Calculated properties

[r2SCAN+rVV10] SbAs2 [C2/m]: calculated band gap energy Eg of the free-standing monolayer = 0.00 eV
[r²SCAN] calcium zinc silicide (Ca2Zn3Si) [Fmmm], (001) face, terminated by 2 Ca, with 2 Zn beneath: workfunction = 2.80 eV
[r2SCAN with HSE06 band edges] ordered Ga0.5Al1.5O3 [R-3], F incorporated on the O sublattice (F_{O}), crystallographic site 18f, atomic coordinates (0.0, 0.31, 0.13) (remark: further charges may be stable): number of unpaired electrons in the +1 charge state = 0.00, number of unpaired electrons in the 0 charge state = 1
[HSE06] magnesium gallium vanadium oxide (MgGa2V3O8) [C2/m], (110) face, V-terminated, with Ga beneath, from the bulk band edges: ionization energy = 4.67 eV
[r2SCAN with HSE06 band edges] magnesium cadmium sulfide (Mg2CdS3) [Fdd2], interstitial H atom (H_{i}): (+1/-1) charge transition level above the VBM = 2.38 eV, (+1/-1) charge transition level below the CBM = 1.19 eV
[r2SCAN+rVV10] aluminum chromium selenide (AlCrSe3) [Cmc21]: exfoliation energy per unit area = 18.2 meV/Å^2, energy per atom required to isolate a layer from the bulk = 42 meV atom⁻¹, ionization potential of the 2D sheet = 6.08 eV, electron affinity of an isolated layer = 5.08 eV
[r²SCAN] (10-10)-oriented YCoC6N6 surface [P63/mmc], terminated by 2 N, with Y beneath: calculated forbidden gap width at the crystal surface = 3.30 eV
[HSE06] theta-Al2O3 [C2/m], Ga incorporated on the Al sublattice next to an O-site vacancy (Ga_{Al}–V_{O}) (remark: Ga_Al–v_O(+2) has rearranged away from the named sites): defect magnetic moment μ in the q = +2 state = 0 Bohr magnetons
[r²SCAN] SrTiO3, Cr migration by the interstitial mechanism, tetragonal, charge +2, unpaired electrons: 4 (remark: The search reached its limit of time before it had tried every likely hop, so a lower path is likelier than usual; The lowest form's or the saddle's largest moves, in the smaller cell and then in HSE06, add up to over 0.8 Å, so HSE06's value is less sure; this method missed its lab check): migration energy for three-dimensional diffusion = 1.55 eV
[r²SCAN] lanthanum molybdenum nitride (La2MoN4) [P21/c], (010) face, N-terminated, with La and LaN2 beneath: N surface-atom displacement along the outward normal, referenced to the slab center = -0.26 Å
[r2SCAN with HSE06 band edges] strontium yttrium aluminum oxide (Sr6Y2Al4O15) [C2], Mg incorporated on the Al sublattice (Mg_{Al}), Wyckoff 4c, x = 0.19, y = 0.05, z = 0.76, in the chemical potential limit that most favors the defect: formation energy at the VBM for charge state +1 = 1.00 eV, formation energy at the VBM for charge state 0 = 1.71 eV, formation energy at the VBM for charge state -1 = 3.05 eV
[r²SCAN] magnesium tin fluoride (MgSnF6) [R-3], (10-14) face, terminated by a half layer of F, with a half layer of F and MgSnF2 beneath, from the bulk band edges: ionization energy = 11.42 eV
[r2SCAN+rVV10 with HSE06 band edges] Cd2Sn2AsP3 [C2], As on P's site, site 4c at 0.25 0.26 0.74, in the growth that favours it most: defect formation enthalpy with the Fermi energy at midgap = 0.00 eV
[r2SCAN with HSE06 band edges] 15R-ZnS, Cl incorporated on the S sublattice (Cl_{S}), position 3a, x/a = 0, y/b = 0, z/c = 0.58: (+1/-1) charge transition level above the VBM = 3.28 eV, (+1/-1) charge transition level below the CBM = 0.15 eV
[r2SCAN+rVV10 with HSE06 band edges] ordered Mg0.5Cd0.5Te [P-4m2], interstitial H atom (H_{i}), at the defect's most favorable μ limit: formation energy at the VBM for charge state +1 = 0.97 eV, formation energy at the VBM for charge state -1 = 3.30 eV
[HSE06] ferroelectric NbLiO3 [R3c], Al incorporated on the Li sublattice (Al_{Li}) (remark: further charges may be stable): (+2/+1) charge transition level above the VBM = 4.38 eV, (+2/+1) charge transition level below the CBM = 0.75 eV
[HSE06] wurtzite ZnO [P63mc], Mg incorporated on the Zn sublattice next to an interstitial H atom (Mg_{Zn}–H_{i}): defect magnetic moment μ in the q = +1 state = 0 Bohr magnetons
[HSE06] Zn0.625Mg0.375SiN2 [Pna21], disordered solid solution: calculated VBM–CBM gap = 5.04 eV
[r2SCAN+rVV10] K2S3 [Cmc21], (010) surface, ending in K over K and 2 S: calculated forbidden gap width at the crystal surface = 1.28 eV
[r2SCAN+rVV10] tin telluride (SnTe2) [Pbca], (100) face, Te-terminated, with Sn beneath: Te surface-atom displacement along the outward normal, referenced to the slab center = -0.04 Å
[r²SCAN] SrB4S7 [Pmn21], (110) surface, ending in B over S: E_surf = 0.48 J m⁻²
[r2SCAN with HSE06 band edges] chalcopyrite BeGeP2, Ge-on-P antisite defect (Ge_{P}): PL FWHM (300 K, electron capture, initial charge 0) = 0.30 eV
[r2SCAN with HSE06 band edges] marcasite FeTe2 [Pnnm], F incorporated on the Te sublattice (F_{Te}) (remark: further charges may be stable): E_ZPL (hole capture, initial charge -2) = 0.57 eV, structural relaxation energy after a defect of charge -2 captures a hole = 0.20 eV, mean energy of the phonons coupled to hole capture by a centre of charge -2 = 23 meV, lower bound on the HR factor for hole capture at charge -2 = 8.4, classical barrier for nonradiative hole capture in charge state -2 = 0.18 eV, emission peak energy for radiative hole capture in charge state -2 = 0.37 eV
[r2SCAN+rVV10] Bi4Sb4Te9 [R-3m], random alloy: alloy formation energy relative to the end members = 1.2 meV atom⁻¹, interaction parameter Ω = 0.010 eV per shared site, crystallographic density Dx = 7.14 g/cm^3, V/V_Vegard − 1 = 0.2 %